Computed values

compound; space group; case; theory; remark; E_f [eV]
Pd8As2P; P-1; neutral As vacancy, 33-atom cell, from the pure elements; HSE06; doubtful: it includes the strain energy of another functional's geometry; 2.30
rhombohedral Y8BTe4S3; #166; v_{Te}× defect (site 1 of 2), 32-atom cell, from the pure elements; optPBE-vdW; doubtful: it includes the strain energy of another functional's geometry; 3.70
orthorhombic Mg2PbSnSe4; #25; Pb_{Sn}× defect, 32-atom cell, from the pure elements; r2SCAN; -; -0.56
tetragonal CeNi2P2; #139; v_{P}× defect, 25-atom cell, from the pure elements; r2SCAN; -; 2.56
monoclinic Cs2OsO2F4; #12; F_{i}× defect, 36-atom cell, from the pure elements; r²SCAN+D3(BJ)-ATM; -; -0.52
rhombohedral InGa5AlAs7; #160; v_{As}× defect (site 4 of 7), 42-atom cell, from the pure elements; PBEsol; doubtful: the cells may differ in a second way, such as a distortion that only some of them made, so their differences needn't come from the stated change; 2.95
rhombohedral Mg3Pd4Sb; #166; v_{Mg}× defect (8-fold site), 32-atom cell, from the pure elements; r²SCAN+D3(BJ)-ATM; -; 2.58
rhombohedral HfTi5AlC3; #160; Ti_{i}× defect, 40-atom cell, from the pure elements; SevenNet-0 (machine-learned potential); -; 2.27
monoclinic La2Zn2In3; #11; v_{La}× defect (12-fold site), 28-atom cell, from the pure elements; r²SCAN+SOC; doubtful: it includes the strain energy of another functional's geometry; 3.71
tetragonal HfRu2FeC; #123; v_{Hf}× defect, 30-atom cell, from the pure elements; PBEsol; -; 5.42
orthorhombic ordered Cd0.125Zn0.875Se0.25Te0.75; #25; v_{Zn}× defect (site 5 of 5), 32-atom cell, from the pure elements; PBEsol; -; 2.31
In2Ga2PAs3; P-4m2; neutral P-on-In antisite, 32-atom cell, from the pure elements; MACE-MPA-0 (machine-learned potential); -; 1.65